* amorphous InGaZnO4 (a-InGaZnO4), Ga atom (bonded to 4 O; 3.74 Å from the defect) at an O vacancy (charge +2; the missing O was bonded to 3 In and 1 Ga; nearest metals In at 2.2 Å, Ga at 2.2 Å, In at 2.4 Å, In at 2.9 Å and Zn at 3.5 Å): HSE06 on r²SCAN geometries (remark: such values missed their lab check; a learned potential made the glass) C_Q (e²qQ/h) of ⁷¹Ga 10.3 MHz